First-principles data

PBEsol on HSE06 geometries predicts that interstitial N in wurtzite GaN (P63mc) (charge +1, spin 1, about Cs symmetry, nucleus: N with 4 Ga at 1.90 to 1.96 Å, 2.85 Å from the atom with the most spin, mean of 2 alike) has an isotropic ¹⁴N hyperfine coupling a of 3.62 MHz, an axial ¹⁴N hyperfine coupling b (A∥ = a + 2b) of 0.97 MHz and a net spin on the atom (in its Voronoi cell) of 0.036 electrons. HSE06 on r2SCAN geometries predicts that an O atom (bonded to 2 In and 2 Ga; 3.66 Å from the defect) at an O vacancy (charge +2; the missing O was bonded to 3 Ga; nearest metals Ga at 2.0 Å, Ga at 2.1 Å, Ga at 2.5 Å, In at 3.0 Å and Ga at 3.3 Å) in amorphous In-Ga oxide (In:Ga = 1:5) (remark: such values missed their lab check; a learned potential made the glass) has a quadrupole coupling C_Q of ¹⁷O of 2.02 MHz. HISS gives a vanadium-on-silicon substitution in alpha-quartz O2Si (P3_221) (spin magnetic moments of 1 and 2 μB in charge states 0 and -1, respectively) (remark: such values missed their lab check) an emission width at 0 K (electron capture at charge 0) of 0.71 eV and an emission width at 0 K (hole capture at charge -1) of 0.69 eV. PBEsol + defect scattering theory gives interstitial fluorine (F_i) in MoSi2 (I4/mmm) (remark: not checked against measurements; only the initial slope, as a whole at.% may add far less; may not be converged with the cell's size) a residual resistivity in the dilute limit (averaged over directions) of 25.9 μΩ cm per at.%. HSE06-D3(BJ)//r2SCAN+rVV10 gives the etch step (*Si)2(*SiCl)Si• + C2F6(g) → (*Si)2(*SiCl)SiF + CF3(CF2)(g) (the dangling bond taking F from C2F6) on Si(100)-(2×1):Cl with one Cl on each dimer atom (A = 1.18 nm² per surface cell) (remark: this method missed its lab check on barriers; semilocal DFT tends to lower or remove radicals' barriers) an activation barrier (from the adsorbed state) of 1.28 eV, a transition-state energy (relative to the separated reactants) of 1.09 eV, a reverse barrier (from the adsorbed products) of 1.59 eV and an overall barrier (largest rise from any state to a later one, desorption included) of 1.28 eV. r2SCAN meta-GGA gives the indium-vacancy pair (In_Mg–V_Mg) in rock-salt MgO (at the lowest point of the migration energy curve) (remark: a rival form or path lies close; not checked against measurements) a relaxation volume (charge -1, Fermi level at the valence band top) of 8.3 Å³ and a relaxation volume (charge -1, Fermi level at the conduction band bottom) of -1.5 Å³. r2SCAN+rVV10 gives the reaction MoCl5 → MoCl4* + Cl* at a full inhibitor layer of 1-hexyne (bound by BuCCH → C6H9* + ½ H2; 5.4 per nm²) on clean tungsten (110) surface (slab cell with a surface area of 1.48 nm²) (remark: not checked against measurements; an unconfirmed saddle; the top may be a constrained point on the way into the layer) a transition-state energy (relative to the separated reactants) of 0.38 eV and a shift of the transition-state energy by the inhibitor (inhibited less uninhibited surface, each at its best site) of 7.13 eV. r2SCAN meta-GGA predicts that an O atom (bonded to 1 In, 1 Ga and 2 Zn; 3.57 Å from the defect) at interstitial H (charge +1; as a hydroxyl; nearest metals Ga at 2.4 Å, In at 2.4 Å, In at 2.7 Å, Zn at 2.8 Å and Zn at 3.0 Å) in amorphous mixed oxide of indium, gallium and zinc in the atomic proportions 2:1:2 (remark: such values missed their lab check; a learned potential made the glass) has a quadrupole coupling C_Q of ¹⁷O of -1.54 MHz and a field-gradient asymmetry η of 0.12. r2SCAN meta-GGA gives a Ga atom (bonded to 5 O; 3.93 Å from the defect) at an O vacancy (charge 0; the missing O was bonded to 2 In and 1 Zn; nearest metals Zn at 1.7 Å, In at 1.8 Å, In at 2.2 Å, Zn at 2.7 Å and Zn at 3.1 Å) in amorphous InGaZnO4 (remark: not checked against measurements; a learned potential made the glass; with the core hole its sign may differ) an initial-state Ga 1s binding-energy shift (relative to its element's mean in the defect-free film) of 0.04 eV and an initial-state Ga 1s binding-energy shift (relative to the same atom without the defect) of 0.02 eV. ωB97X-D3(BJ) gives gaseous RuBr2(CO)3 (name: dibromotricarbonylruthenium) a smallest C-Ru-C angle of 91 degrees and a largest C-Ru-C angle of 98 degrees. r2SCAN+rVV10 gives polar orthorhombic (Pca21) ZrO2 with Co on 3.12% of the cation sites and compensating vacancies on 1.56% of the O sites (stress-free, one quasi-random Zr31CoO63 cell, single domain, axis 1 the long one and 3 along the polarization as counted from fluorite) (remark: not checked against measurements) an elastic constant C44 of 81 GPa, an elastic constant C55 of 79 GPa and an elastic constant C66 of 115 GPa. rev-vdW-DF2 on r2SCAN+rVV10 geometries predicts that the reaction Al-O + NH3 → Al-NH2 + H-O of one molecule with one Al-O bond in HfAl2O5 in the amorphous state (single typical site: bond length 1.85 Å, Al under attack with 5 O neighbors, departing O with 3 Al neighbors and angles to the bond of 100° and 131°) (remark: the same calculation in r2SCAN+rVV10 missed its lab check on reaction energies; a learned potential made the glass; other bonds change too; the search is unsure in glasses with a metal) has a reaction energy (from the free gas and the empty glass, negative if favourable) of 2.08 eV. ωB97X-D3(BJ) gives gaseous Nb(NEt2)3 (name: tris(diethylamido)niobium) a Hirshfeld charge on the Nb atom of 0.54 e, a least positive Hirshfeld charge on one diethylamido ligand of -0.20 e, a most positive Hirshfeld charge on one diethylamido ligand of -0.14 e, a Hirshfeld spin population on the Nb atom of 1.71, a lowest Hirshfeld spin population on one diethylamido ligand of 0.06 and a highest Hirshfeld spin population on one diethylamido ligand of 0.16. HSE06 hybrid DFT predicts that the titanium-vacancy pair (Ti_Hf–V_O) in monoclinic HfO2 (charge 0, spin 1, on the O site with 3 Hf at a mean 2.08 Å, about C1 symmetry, nucleus: Hf with 7 O at 2.05 to 2.25 Å, 6.19 Å from the atom with the most spin) (remark: hardly checked against measurements for such a metal; the isotropic part lacks core polarization) has a principal ¹⁷⁷Hf hyperfine value (smallest in size) of 4.80 MHz, a principal ¹⁷⁷Hf hyperfine value (middle in size) of 4.95 MHz and a principal ¹⁷⁷Hf hyperfine value (largest in size) of 5.54 MHz. CCSD(T)//ωB97X-D3(BJ) predicts that SnCl2(CO) → SnCl(CO) + Cl (gas phase) (remark: not checked against measurements) has a bond dissociation energy at 0 K of 3.92 eV. ωB97M-V//r2SCAN+rVV10 gives the reaction Zn* + GaCl3(g) → [1 Ga in Zn's place, with 1 Cl adsorbed]* + ZnCl2(g) at a top Zn atom (originally bonded to 3 O) on bare wurtzite ZnO(10-10) (1.34 nm² cell) (remark: not checked against measurements) a reaction energy of the conversion of -1.48 eV.